Computed values

1. Zn₄HfSnO₈ (F4̄3m): GGA-PBE Debye temperature from elastic constants 385.1 K
2. ordered In₀.₅Ga₀.₂₅Al₀.₂₅Sb₀.₇₅As₀.₂₅ (Pmm2): GGA-PBEsol (remark: doubtful) Debye temperature from elastic constants 231.2 K
3. Zn₃Ga₂GeO₈ (Cm): SevenNet-0 (machine-learned potential) Debye temperature from elastic constants 434.9 K
4. AgCuBr2 (R3m): GGA-PBE Debye temperature from elastic constants 109.7 K
5. CdHgZnTe₃ (Imm2): GGA-PBEsol Debye temperature from elastic constants 166.4 K
6. HgZn2O3 (Cm): SevenNet-l3i5 (machine-learned potential) Debye temperature from elastic constants 246.3 K
7. ordered In₀.₅Al₀.₅GaO₃ (R3): r²SCAN Debye temperature from elastic constants 607.3 K
8. DyLuZn₁₇ (R3m): PET-OMat-S (machine-learned potential) Debye temperature from elastic constants 309.7 K